MnFeAs4 (space group P2/m) | r²SCAN | number of 4p electrons per arsenic atom in filled states 3.5 | occupied As 4p band center relative to the Fermi level -3.63 eV
Sc7Ni2S2 (space group Imm2) | r²SCAN (remark: metallic, and in good metals electrons carry most of the heat) | Pugh ratio (K/G) 1.93 | compressional wave velocity 6.11 km s⁻¹ | transverse wave speed c<sub>T</sub> 3.38 km s⁻¹ | mean acoustic wave velocity 3.77 km s⁻¹ | T<sub>Debye</sub> 422 K | amorphous limit of the lattice thermal conductivity 1.0 W/mK
MnRu<sub>3</sub> (space group P6<sub>3</sub>/mmc) | r²SCAN | real relative permittivity (n² − k²) at 633 nm 9.1 | Im(ε) at 633 nm 49
HfPdAu (space group C2/m) | r²SCAN | heat of formation -0.80 eV atom⁻¹
Ba<sub>2</sub>MgAg<sub>4</sub>Ge<sub>3</sub> (space group P-4m2) | r²SCAN | number of 5p electrons per barium atom in filled states 6.0 | occupied Ba 5p band center relative to the Fermi level -13.49 eV | number of 4d electrons per silver atom in filled states 9.8 | occupied Ag 4d band center relative to the Fermi level -5.06 eV | number of 4s electrons per germanium atom in filled states 1.7 | occupied Ge 4s band center relative to the Fermi level -8.22 eV
Sr2LaSbO6 (space group R-3) | r²SCAN | C<sub>11</sub> 221 GPa | C<sub>12</sub> 105 GPa | C<sub>13</sub> 76.8 GPa | C<sub>33</sub> 186 GPa | C<sub>44</sub> 44.6 GPa | C<sub>14</sub> -20.6 GPa
MgZr2S4 (space group P2/m) | r²SCAN | L* (CIELAB colour) 47 | a* coordinate in CIELAB color space -4 | color parameter b* -24 | chroma (C*<sub>ab</sub>) 25
In<sub>2</sub>CrSe<sub>4</sub> (space group Imma) | r2SCAN+rVV10 (remark: metallic, and in good metals electrons carry most of the heat) | Pugh ratio (K/G) 3.90 | compressional wave velocity 3.84 km s⁻¹ | transverse wave speed c<sub>T</sub> 1.68 km s⁻¹ | mean acoustic wave velocity 1.89 km s⁻¹ | T<sub>Debye</sub> 193 K | amorphous limit of the lattice thermal conductivity 0.47 W/mK
Ti2RhGa (space group P4/mmm) | r²SCAN | unscreened Drude plasma frequency ħω_p 4.91 eV | lowest of the three principal unscreened plasma energies 4.78 eV | lowest plasmon frequency 15.33 eV | −Re(ε)/Im(ε) at a wavelength of 633 nm 0.13 | fraction of incident sunlight absorbed by an opaque specimen 37 % | luminous transmittance of a 10 nm thick film 25 %
Nb<sub>3</sub>RhC (space group Cmcm) | r²SCAN | bulk modulus B<sub>0</sub> 230 GPa
Ba2NiRuGa6 (space group R-3m) | r²SCAN | Bader volume averaged over Ba sites 26.7 Å^3 | Bader volume averaged over Ni sites 17.0 Å^3 | Bader volume averaged over Ru sites 21.9 Å^3 | Bader volume averaged over Ga sites 20.4 Å^3
Rb<sub>2</sub>Pd(NO<sub>2</sub>)<sub>2</sub>Cl<sub>2</sub> (space group Cmce) | r²SCAN | absolute value of eQV_zz/h at the nitrogen nucleus 3.80 MHz | highest ν<sub>NQR</sub>(N) 3.14 MHz | chlorine electric field gradient (V<sub>zz</sub>) 16.8 ×10²¹ V/m² | Cl quadrupolar asymmetry parameter η<sub>Q</sub> 0.21 | absolute value of eQV_zz/h at the chlorine nucleus 33.2 MHz | highest ν<sub>NQR</sub>(Cl) 16.7 MHz